First-principles data

* GaAs (F-43m) with Si on 3.7% of the Ga sites (8.1×10²⁰ cm⁻³), periodic array of neutral dopants, at the undoped r2SCAN lattice, no spin-orbit coupling: r2SCAN meta-GGA (remark: not checked against measurements) dopant-induced shift of the lowest CBM sublevel -0.145 eV, spectral weight carried by the lowest level arising from the conduction-band-edge splitting 85 %, energy of the second-lowest split conduction-band-edge level in the doped crystal relative to the undoped edge 0.330 eV, spectral weight of the second-lowest CBM-derived level 14 %
* GaN (space group P63mc) doped with 2.7×10²¹ cm⁻³ S (6.25% of the N sublattice), periodic charge-neutral doping, pristine r2SCAN lattice constants, SOC not included: HSE06 on r2SCAN geometries (remark: not checked against measurements; its carriers are neither clearly free nor bound; the conduction band edge is ill-defined) dopant-induced shift of the lowest CBM sublevel -0.460 eV, spectral weight carried by the lowest level arising from the conduction-band-edge splitting 74 %, energy of the second-lowest split conduction-band-edge level in the doped crystal relative to the undoped edge 1.138 eV, spectral weight of the second-lowest CBM-derived level 20 %
* hexagonal SiC (4H, P6₃mc) with 3.0×10²¹ Ge atoms/cm³ occupying 6.25% of the Si positions, neutral dopant in a periodic supercell, hexagonal site with 4 C neighbors, undoped r2SCAN lattice parameters, 3m site symmetry, without SOC: HSE06 on r2SCAN geometries (remark: not checked against measurements; another form is close in energy, and other methods may prefer it) dopant-induced shift of the lowest CBM sublevel -0.006 eV, spectral weight carried by the lowest level arising from the conduction-band-edge splitting 27 %, energy of the second-lowest split conduction-band-edge level in the doped crystal relative to the undoped edge 0.057 eV, spectral weight of the second-lowest CBM-derived level 57 %, energy shift upon doping of the third-lowest level of the split conduction band minimum 0.219 eV, spectral weight of the third-lowest level into which the conduction band edge splits 15 %
* 2H-WS2 (P63/mmc) with N on 6.25% of the S sites (2.3×10²¹ cm⁻³), bulk layered crystal, periodic array of neutral dopants, at the undoped r2SCAN+rVV10 lattice, no spin-orbit coupling: r2SCAN on r2SCAN+rVV10 geometries (remark: not checked against measurements; its carriers are neither clearly free nor bound) dopant-induced shift of the lowest CBM sublevel 0.074 eV, spectral weight carried by the lowest level arising from the conduction-band-edge splitting 39 %, energy of the second-lowest split conduction-band-edge level in the doped crystal relative to the undoped edge 0.211 eV, spectral weight of the second-lowest CBM-derived level 22 %, energy shift upon doping of the third-lowest level of the split conduction band minimum 0.290 eV, spectral weight of the third-lowest level into which the conduction band edge splits 21 %
* 4H-SiC (P63mc) with Bi on 1.56% of the Si sites (7.6×10²⁰ cm⁻³), periodic array of neutral dopants, site beside 4 C (quasi-cubic), at the undoped r2SCAN lattice, site symmetry 3m, no spin-orbit coupling: HSE06 on r2SCAN geometries (remark: not checked against measurements; another form is close in energy, and other methods may prefer it) shift due to doping of the lowest-lying minority-spin state of the split conduction band minimum (CBM) -0.261 eV, minority-spin spectral weight of the lowest CBM sublevel 14 %, dopant-induced shift ΔE of the second-lowest sublevel of the minority-spin conduction-band edge -0.038 eV, minority-spin spectral weight of the second-lowest level of the split conduction band edge 66 %, shift on doping of the third-lowest level into which the conduction band edge splits (minority spin) 0.061 eV, spectral weight of the third-lowest level into which the conduction band edge splits (minority spin) 16 %
* Cl-doped 2H-MoSe2 (P63/mmc) with 2.08% of Se sites substituted (6.7×10²⁰ cm⁻³), non-SOC calculation, bulk layered phase, ordered array of charge-neutral dopants, undoped lattice constants from r2SCAN+rVV10: TASK on r2SCAN+rVV10 geometries (remark: not checked against measurements; its carriers are neither clearly free nor bound; the conduction band edge is ill-defined) dopant-induced shift of the lowest CBM sublevel -0.136 eV, spectral weight carried by the lowest level arising from the conduction-band-edge splitting 25 %, energy of the second-lowest split conduction-band-edge level in the doped crystal relative to the undoped edge -0.014 eV, spectral weight of the second-lowest CBM-derived level 71 %
* Sb-substituted ZnO (P63mc, Zn-site dopant fraction 2.08%, dopant density 8.8×10²⁰ cm⁻³), ordered neutral dopants, r2SCAN lattice parameters of the pristine host, site symmetry 3m, spin-orbit coupling neglected: HSE06 on r2SCAN geometries (remark: not checked against measurements; another form is close in energy, and other methods may prefer it) dopant-induced shift of the lowest CBM sublevel -1.995 eV, spectral weight carried by the lowest level arising from the conduction-band-edge splitting 16 %, energy of the second-lowest split conduction-band-edge level in the doped crystal relative to the undoped edge 0.188 eV, spectral weight of the second-lowest CBM-derived level 81 %
* GaAs (F-43m) with C replacing 3.12% of the Ga atoms (6.9×10²⁰ cm⁻³), periodic charge-neutral doping, pristine r2SCAN lattice constants, SOC not included: LAK on r2SCAN geometries (remark: not checked against measurements; the conduction band edge is ill-defined) dopant-induced shift of the lowest CBM sublevel -0.878 eV, spectral weight carried by the lowest level arising from the conduction-band-edge splitting 28 %, energy of the second-lowest split conduction-band-edge level in the doped crystal relative to the undoped edge 0.121 eV, spectral weight of the second-lowest CBM-derived level 62 %
* F-43m 3C-SiC with N impurities filling 6.25% of the C sites (N_N = 3.0×10²¹ cm⁻³), periodic charge-neutral doping, pristine r2SCAN lattice constants, SOC not included: LAK on r2SCAN geometries (remark: not checked against measurements) dopant-induced shift of the lowest CBM sublevel -0.401 eV, spectral weight carried by the lowest level arising from the conduction-band-edge splitting 32 %, energy of the second-lowest split conduction-band-edge level in the doped crystal relative to the undoped edge -0.062 eV, spectral weight of the second-lowest CBM-derived level 67 %
* 2H polytype of MoS2 (P63/mmc) with tantalum replacing 12.5% of the molybdenum (2.3×10²¹ dopant atoms per cm³), non-SOC calculation, bulk layered phase, ordered array of charge-neutral dopants, undoped lattice constants from r2SCAN+rVV10: TASK on r2SCAN+rVV10 geometries (remark: not checked against measurements) dopant-induced shift of the lowest CBM sublevel 0.065 eV, spectral weight carried by the lowest level arising from the conduction-band-edge splitting 66 %, energy of the second-lowest split conduction-band-edge level in the doped crystal relative to the undoped edge 0.149 eV, spectral weight of the second-lowest CBM-derived level 20 %
* GaAs (F-43m) with Se replacing 3.7% of the As atoms (8.1×10²⁰ cm⁻³), periodic charge-neutral doping, pristine r2SCAN lattice constants, SOC not included: LAK on r2SCAN geometries (remark: not checked against measurements) dopant-induced shift of the lowest CBM sublevel -0.167 eV, spectral weight carried by the lowest level arising from the conduction-band-edge splitting 80 %, energy of the second-lowest split conduction-band-edge level in the doped crystal relative to the undoped edge 0.213 eV, spectral weight of the second-lowest CBM-derived level 19 %
* C-doped Ge (Fd-3m, 3.12 at.% substitutional C, 1.4×10²¹ cm⁻³), periodic neutral impurities, r2SCAN lattice of the undoped host, spin-orbit coupling neglected, conduction band minimum taken at the L point: TASK on r2SCAN geometries (remark: not checked against measurements) dopant-induced shift of the lowest CBM sublevel -0.522 eV, spectral weight carried by the lowest level arising from the conduction-band-edge splitting 22 %, energy of the second-lowest split conduction-band-edge level in the doped crystal relative to the undoped edge -0.093 eV, spectral weight of the second-lowest CBM-derived level 67 %, energy shift upon doping of the third-lowest level of the split conduction band minimum 0.891 eV, spectral weight of the third-lowest level into which the conduction band edge splits 8 %
* hexagonal SiC (4H, P6₃mc) with 3.0×10²¹ Bi atoms/cm³ occupying 6.25% of the C positions, neutral dopant in a periodic supercell, hexagonal site with 4 Si neighbors, undoped r2SCAN lattice parameters, 3m site symmetry, without SOC: r2SCAN meta-GGA (remark: not checked against measurements; another form is close in energy, and other methods may prefer it; the conduction band edge is ill-defined) shift due to doping of the lowest-lying minority-spin state of the split conduction band minimum (CBM) -2.836 eV, minority-spin spectral weight of the lowest CBM sublevel 8 %, dopant-induced shift ΔE of the second-lowest sublevel of the minority-spin conduction-band edge -0.394 eV, minority-spin spectral weight of the second-lowest level of the split conduction band edge 16 %, shift on doping of the third-lowest level into which the conduction band edge splits (minority spin) -0.250 eV, spectral weight of the third-lowest level into which the conduction band edge splits (minority spin) 15 %
* c-Ge (Fd-3m) at a substitutional P doping level of 8.1×10²⁰ cm⁻³ (atomic fraction 1.85%), periodic neutral impurities, r2SCAN lattice of the undoped host, spin-orbit coupling neglected, conduction band minimum taken at the L point: HSE06 on r2SCAN geometries (remark: not checked against measurements) dopant-induced shift of the lowest CBM sublevel -0.176 eV, spectral weight carried by the lowest level arising from the conduction-band-edge splitting 89 %, energy of the second-lowest split conduction-band-edge level in the doped crystal relative to the undoped edge 0.477 eV, spectral weight of the second-lowest CBM-derived level 10 %
* 4H-SiC:As (P63mc, 1.56% of C sites, [As] = 7.6×10²⁰ cm⁻³), neutral dopant in a periodic supercell, hexagonal site with 4 Si neighbors, undoped r2SCAN lattice parameters, 3m site symmetry, without SOC: HSE06 on r2SCAN geometries (remark: not checked against measurements; another form is close in energy, and other methods may prefer it) dopant-induced shift of the lowest CBM sublevel -0.312 eV, spectral weight carried by the lowest level arising from the conduction-band-edge splitting 25 %, energy of the second-lowest split conduction-band-edge level in the doped crystal relative to the undoped edge -0.014 eV, spectral weight of the second-lowest CBM-derived level 74 %
* ZnO (space group P63mc) doped with 2.6×10²¹ cm⁻³ Sb (6.25% of the Zn sublattice), periodic array of neutral dopants, at the undoped r2SCAN lattice, site symmetry 1, no spin-orbit coupling: r2SCAN meta-GGA (remark: not checked against measurements; another form is close in energy, and other methods may prefer it) dopant-induced shift of the lowest CBM sublevel -1.668 eV, spectral weight carried by the lowest level arising from the conduction-band-edge splitting 16 %, energy of the second-lowest split conduction-band-edge level in the doped crystal relative to the undoped edge 0.685 eV, spectral weight of the second-lowest CBM-derived level 65 %
* GaAs (space group F-43m) doped with C to 1.4×10²¹ cm⁻³ (6.25% substitution of Ga), periodic charge-neutral doping, pristine r2SCAN lattice constants, SOC not included: LAK on r2SCAN geometries (remark: not checked against measurements; its carriers are neither clearly free nor bound; the conduction band edge is ill-defined) doping-induced shift of the lowest sublevel of the split conduction band edge (majority spin) -0.943 eV, majority-spin spectral weight of the lowest CBM sublevel 52 %, shift of the second-lowest majority-spin component of the split CBM relative to the undoped CBM 0.614 eV, spectral weight of the second-lowest level into which the conduction band edge splits (majority spin) 40 %
* GaAs (space group F-43m) doped with Ge to 1.4×10²¹ cm⁻³ (6.25% substitution of Ga), periodic charge-neutral doping, pristine r2SCAN lattice constants, SOC not included: TASK on r2SCAN geometries (remark: not checked against measurements) dopant-induced shift of the lowest CBM sublevel -0.328 eV, spectral weight carried by the lowest level arising from the conduction-band-edge splitting 80 %, energy of the second-lowest split conduction-band-edge level in the doped crystal relative to the undoped edge 0.514 eV, spectral weight of the second-lowest CBM-derived level 18 %
* Si-doped Ge (Fd-3m, 3.12 at.% substitutional Si, 1.4×10²¹ cm⁻³), periodic neutral impurities, r2SCAN lattice of the undoped host, spin-orbit coupling neglected, conduction band minimum taken at the L point: HSE06 on r2SCAN geometries (remark: not checked against measurements) dopant-induced shift of the lowest CBM sublevel -0.019 eV, spectral weight carried by the lowest level arising from the conduction-band-edge splitting 75 %, energy of the second-lowest split conduction-band-edge level in the doped crystal relative to the undoped edge 0.087 eV, spectral weight of the second-lowest CBM-derived level 25 %
* c-Ge (Fd-3m) at a substitutional P doping level of 2.0×10²⁰ cm⁻³ (atomic fraction 0.463%), periodic neutral impurities, r2SCAN lattice of the undoped host, spin-orbit coupling neglected, conduction band minimum taken at the L point: TASK on r2SCAN geometries (remark: not checked against measurements) dopant-induced shift of the lowest CBM sublevel -0.088 eV, spectral weight carried by the lowest level arising from the conduction-band-edge splitting 24 %, energy of the second-lowest split conduction-band-edge level in the doped crystal relative to the undoped edge -0.027 eV, spectral weight of the second-lowest CBM-derived level 74 %
* InGaZnO4 (R3m) with Sn on 11.1% of the Zn sites (1.4×10²¹ cm⁻³), crystal with Ga and Zn in separate layers, periodic array of neutral dopants, at the undoped r2SCAN lattice, no spin-orbit coupling: HSE06 on r2SCAN geometries (remark: not checked against measurements; its carriers just fill a band of the ordered array, and might be free in a random alloy) dopant-induced shift of the lowest CBM sublevel -0.599 eV, spectral weight carried by the lowest level arising from the conduction-band-edge splitting 85 %, energy of the second-lowest split conduction-band-edge level in the doped crystal relative to the undoped edge 1.525 eV, spectral weight of the second-lowest CBM-derived level 14 %
* GaAs (F-43m) with Ge replacing 1.56% of the Ga atoms (3.4×10²⁰ cm⁻³), periodic charge-neutral doping, pristine r2SCAN lattice constants, SOC not included: r2SCAN meta-GGA (remark: not checked against measurements) dopant-induced shift of the lowest CBM sublevel -0.137 eV, spectral weight carried by the lowest level arising from the conduction-band-edge splitting 72 %, energy of the second-lowest split conduction-band-edge level in the doped crystal relative to the undoped edge 0.173 eV, spectral weight of the second-lowest CBM-derived level 26 %
* β-Ga2O3 (C2/m) with Sb on 1.67% of the Ga sites (6.3×10²⁰ cm⁻³), periodic array of neutral dopants, site beside 6 O, at the undoped r2SCAN lattice, site symmetry m, no spin-orbit coupling: LAK on r2SCAN geometries (remark: not checked against measurements; another form is close in energy, and other methods may prefer it; the conduction band edge is ill-defined) dopant-induced shift of the lowest CBM sublevel -0.972 eV, spectral weight carried by the lowest level arising from the conduction-band-edge splitting 29 %, energy of the second-lowest split conduction-band-edge level in the doped crystal relative to the undoped edge 0.286 eV, spectral weight of the second-lowest CBM-derived level 70 %
* 4H-SiC (P63mc) with Bi on 2.08% of the C sites (1.0×10²¹ cm⁻³), periodic array of neutral dopants, site beside 4 Si (hexagonal), at the undoped r2SCAN lattice, site symmetry 3m, no spin-orbit coupling: HSE06 on r2SCAN geometries (remark: not checked against measurements; another form is close in energy, and other methods may prefer it; the conduction band edge is ill-defined) dopant-induced shift of the lowest CBM sublevel -0.668 eV, spectral weight carried by the lowest level arising from the conduction-band-edge splitting 18 %, energy of the second-lowest split conduction-band-edge level in the doped crystal relative to the undoped edge -0.142 eV, spectral weight of the second-lowest CBM-derived level 13 %, energy shift upon doping of the third-lowest level of the split conduction band minimum 0.033 eV, spectral weight of the third-lowest level into which the conduction band edge splits 65 %
* GaAs (F-43m) with Sn replacing 1.56% of the Ga atoms (3.4×10²⁰ cm⁻³), periodic charge-neutral doping, pristine r2SCAN lattice constants, SOC not included: TASK on r2SCAN geometries (remark: not checked against measurements) dopant-induced shift of the lowest CBM sublevel -0.067 eV, spectral weight carried by the lowest level arising from the conduction-band-edge splitting 88 %, energy of the second-lowest split conduction-band-edge level in the doped crystal relative to the undoped edge 0.156 eV, spectral weight of the second-lowest CBM-derived level 11 %
* InP (F-43m) with O on 1.56% of the P sites (3.1×10²⁰ cm⁻³), periodic array of neutral dopants, at the undoped r2SCAN+rVV10 lattice, no spin-orbit coupling: r2SCAN meta-GGA (remark: not checked against measurements; its carriers are neither clearly free nor bound; the conduction band edge is ill-defined) dopant-induced shift of the lowest CBM sublevel -0.608 eV, spectral weight carried by the lowest level arising from the conduction-band-edge splitting 38 %, energy of the second-lowest split conduction-band-edge level in the doped crystal relative to the undoped edge 0.251 eV, spectral weight of the second-lowest CBM-derived level 59 %
* GaAs (F-43m) with Se replacing 3.12% of the As atoms (6.9×10²⁰ cm⁻³), periodic charge-neutral doping, pristine r2SCAN lattice constants, SOC not included: TASK on r2SCAN geometries (remark: not checked against measurements) dopant-induced shift of the lowest CBM sublevel -0.120 eV, spectral weight carried by the lowest level arising from the conduction-band-edge splitting 91 %, energy of the second-lowest split conduction-band-edge level in the doped crystal relative to the undoped edge 0.177 eV, spectral weight of the second-lowest CBM-derived level 8 %
* F-43m 3C-SiC with B impurities filling 3.12% of the C sites (N_B = 1.5×10²¹ cm⁻³), periodic charge-neutral doping, pristine r2SCAN lattice constants, SOC not included: HSE06 on r2SCAN geometries (remark: not checked against measurements; its carriers are neither clearly free nor bound) shift due to doping of the lowest-lying minority-spin state of the split conduction band minimum (CBM) 0.054 eV, minority-spin spectral weight of the lowest CBM sublevel 67 %, dopant-induced shift ΔE of the second-lowest sublevel of the minority-spin conduction-band edge 0.102 eV, minority-spin spectral weight of the second-lowest level of the split conduction band edge 33 %
* hexagonal SiC (4H, P6₃mc) with 3.0×10²¹ P atoms/cm³ occupying 6.25% of the C positions, neutral dopant in a periodic supercell, hexagonal site with 4 Si neighbors, undoped r2SCAN lattice parameters, 3m site symmetry, without SOC: HSE06 on r2SCAN geometries (remark: not checked against measurements; another form is close in energy, and other methods may prefer it; its carriers are neither clearly free nor bound; the conduction band edge is ill-defined) dopant-induced shift of the lowest CBM sublevel -1.495 eV, spectral weight carried by the lowest level arising from the conduction-band-edge splitting 17 %, energy of the second-lowest split conduction-band-edge level in the doped crystal relative to the undoped edge -0.160 eV, spectral weight of the second-lowest CBM-derived level 14 %, energy shift upon doping of the third-lowest level of the split conduction band minimum -0.060 eV, spectral weight of the third-lowest level into which the conduction band edge splits 47 %
* 4H-SiC:Al (P63mc, 1.56% of C sites, [Al] = 7.6×10²⁰ cm⁻³), neutral dopant in a periodic supercell, hexagonal site with 4 Si neighbors, undoped r2SCAN lattice parameters, 3m site symmetry, without SOC: LAK on r2SCAN geometries (remark: not checked against measurements; another form is close in energy, and other methods may prefer it) shift due to doping of the lowest-lying minority-spin state of the split conduction band minimum (CBM) -0.134 eV, minority-spin spectral weight of the lowest CBM sublevel 29 %, dopant-induced shift ΔE of the second-lowest sublevel of the minority-spin conduction-band edge 0.028 eV, minority-spin spectral weight of the second-lowest level of the split conduction band edge 66 %
* Ge (Fd-3m) with Sb on 1.56% of the Ge sites (6.8×10²⁰ cm⁻³), periodic array of neutral dopants, at the undoped r2SCAN lattice, no spin-orbit coupling, conduction band edge taken at L: LAK on r2SCAN geometries (remark: not checked against measurements) dopant-induced shift of the lowest CBM sublevel -0.096 eV, spectral weight carried by the lowest level arising from the conduction-band-edge splitting 24 %, energy of the second-lowest split conduction-band-edge level in the doped crystal relative to the undoped edge -0.047 eV, spectral weight of the second-lowest CBM-derived level 75 %
* 4H-SiC (P63mc) with P on 6.25% of the Si sites (3.0×10²¹ cm⁻³), periodic array of neutral dopants, site beside 4 C (quasi-cubic), at the undoped r2SCAN lattice, site symmetry 3m, no spin-orbit coupling: HSE06 on r2SCAN geometries (remark: not checked against measurements; another form is close in energy, and other methods may prefer it) dopant-induced shift of the lowest CBM sublevel -0.295 eV, spectral weight carried by the lowest level arising from the conduction-band-edge splitting 32 %, energy of the second-lowest split conduction-band-edge level in the doped crystal relative to the undoped edge -0.215 eV, spectral weight of the second-lowest CBM-derived level 42 %, energy shift upon doping of the third-lowest level of the split conduction band minimum 0.041 eV, spectral weight of the third-lowest level into which the conduction band edge splits 25 %